Calculations on a cubic Sr₂MnZrO₆(210) slab [Fm3̄m] with r2SCAN+U yield an E_surf of 1.65 J/m2.

Calculations on hexagonal Hf₂NS [P6₃/mmc] with r2SCAN yield a theoretical density of 11.67 g/cm^3, a ΔE vs. competing phases of 153 meV/atom, an atomization energy per atom of 6.82 eV atom⁻¹ and a DOS at the Fermi level of 0.39 per eV per atom.

With PBEsol, we obtain for a FeSi-type RhSi(110) slab an E_surf of 1.84 J/m2.

With r2SCAN, we obtain for monoclinic Te₂O₅ [P2₁] a calculated band gap Eg of 2.41 eV.

With r2SCAN, we obtain for the (11-20) surface of MnBe2 [P63/mmc] an E_surf of 2.83 J/m2.

Calculations on orthorhombic ZnBe₂Te₃ [Imm2] (temperature: 300) with HSE06 yield a phonon thermal conductivity along c at room temperature from Boltzmann transport calculations with the HSE06 hybrid functional of 20.28 W m⁻¹ K⁻¹.

With r2SCAN, we obtain for rhombohedral ordered ZnTe₀.₂₅S₀.₇₅ [R3m] an electronic contribution to the dielectric constant from r2SCAN of 6.15.

Calculations on trigonal NaAlP₂S₆ [P3̄1c] with r2SCAN yield an E_form of -0.75 eV atom⁻¹.

With HSE06, we obtain for trigonal LaZrSbO₆ [P312] a calculated band gap Eg of 5.08 eV.

Calculations on Y2TeS2 [Immm] with perturbation theory (r2SCAN) yield an optical dielectric constant (AMSET input) of 6.1.

Calculations on tetragonal MnPtO₄ [I4₁md] with r2SCAN yield a calculated band gap Eg of 0.17 eV.

Calculations on a (011̄2) slab of BZT (Ba₃ZnTa₂O₉) with r2SCAN+rVV10 yield an IP of 5.82 eV.

Calculations on orthorhombic Cd₂SnO₄ [Pbam] with r2SCANh yield a calculated band gap Eg of 1.97 eV.

With r2SCAN, we obtain for RbPd5Sb3 [Cmcm] a mean atomic volume of 21.8 A^3/atom.

With r2SCAN, we obtain for an orthorhombic Ti₄InC₂(130) slab [Cmcm] a vacuum work function of 4.05 eV.

Calculations on LuRhO₃ perovskite with HSE06 yield a calculated band gap Eg of 2.81 eV. Measurements on LuRhO3 (Pnma) find a band gap of 2.2 eV (perovskite, approximate value).

Calculations on BaMn4Cl12 [Im-3] with r2SCAN+U+rVV10 yield an E_form of -1.65 eV atom⁻¹.

With r2SCAN, we obtain for an orthorhombic Ba₄GaO(001) slab [Cmcm] a vacuum work function of 2.14 eV.

With r2SCAN, we obtain for monoclinic MgInF₅ [C2/c] a mean atomic volume of 13.0 A^3/atom.

Calculations on tetragonal LaCdSbO [P4/nmm] with HSE06 yield a magnetic moment per atom of 0.00 μ_B/atom.

Calculations on Ba2ZnWO6 [Fm-3m] with r2SCAN yield a calculated direct band gap of 3.54 eV.

Calculations on Na3AlF6 [P21/c] with HSE06 yield a calculated direct band gap of 9.43 eV.

Calculations on Ti5Si3 [P63/mcm] with r2SCAN yield a ρ(300 K) for 8 nm × 8 nm wire (r2SCAN, SOC-corrected where applicable) of 38.8 μΩ·cm, an electron Drude lifetime τD at room temperature from r2SCAN, with spin–orbit correction if any of 16.1 fs, a r2SCAN Ziman electron-phonon resistivity at 77 K, SOC-corrected where applicable of 4.95 μΩ·cm, an unscreened plasma frequency (r2SCAN, spin-orbit corrected where applicable) of 2.56 eV, a temperature coefficient of resistivity (TCR) due to electron-phonon scattering at room temperature of 0.392 % per K and a maximum-to-minimum directional resistivity ratio from r2SCAN with any spin-orbit coupling correction of 2.04.

With r2SCAN, we obtain for monoclinic Sc₈C₂N₃ [C2/m] an E_form of -1.26 eV atom⁻¹.

Calculations on the (010) surface of Sc3Ni3Zn [Cmcm] (no spin) with r2SCAN yield an E_surf of 1.58 J/m2.

With r2SCAN, we obtain for rhombohedral ScTiNi₂Sn₂ [R3m] a mean atomic volume of 18.2 A^3/atom.

Calculations on monoclinic BaZn₂(AsO₄)₂ [P2₁/c] with HSE06 yield a magnetic moment per atom of 0.00 μ_B/atom.

Calculations on monoclinic MgGeO₃ [P2₁/c] (temperature: 300) with Boltzmann equation in PET-MAD, on a structure that the potential relaxed and DFT didn't yield an average κL at room temperature (MLIP, BTE) of 7.95 W m⁻¹ K⁻¹, a MLIP-BTE lattice thermal conductivity κL in the best-conducting direction at room temperature of 10.36 W m⁻¹ K⁻¹, a lowest directional lattice thermal conductivity at room temperature from the Boltzmann transport equation with a machine-learning interatomic potential of 6.29 W m⁻¹ K⁻¹, an anisotropy factor κ_lat(max)/κ_lat(min) at room temperature from the BTE with MLIP force constants of 1.65, an isotopically pure mean κL at room temperature (MLIP, BTE) of 8.08 W m⁻¹ K⁻¹ and a MLIP-predicted mean relative line width of the phonon modes at room temperature from the Peierls-Boltzmann equation of 1.31 %.

Calculations on rhombohedral La₂InTe [R3̄m] with first-order quasi-harmonic phonons in HSE06 (with r2SCAN's k-mesh correction) yield a quasi-harmonic atomic volume at room temperature (HSE06) of 34.95 A^3/atom and a fraction of the positive contribution to thermal expansion canceled by modes with negative Grüneisen parameters at room temperature (HSE06) of 10 %.

Calculations on a hexagonal Nb₅Si₃B(101̄0) slab [P6₃/mcm] with r2SCAN yield an E_surf of 2.33 J/m2.

Calculations on AlSiTe [R-3m] with HSE06 yield a calculated band gap Eg of 1.54 eV.

Calculations on orthorhombic ScAsTe [Pnma] with r2SCAN+rVV10 yield an E_form of -1.13 eV atom⁻¹.